First-principles data

With r2SCAN+rVV10, we obtain for Te47Sb30Ga23 glass (remark: a learned potential made the glass) a mass density of 5.69 g/cm3.
Calculations on Al2O3-SiO2-GeO2-Y2O3 glass (molar ratio 45.8:32.1:15.3:6.9) with r2SCAN+rVV10 (remark: a learned potential made the glass) yield a mass density of 3.378 g/cm3, an elastic modulus of 121.982 GPa, an avg. CN of cations of 4.617, a mean bond distance of 1.838 Å and a formation energy per atom (E_form) of -3.044 eV per atom.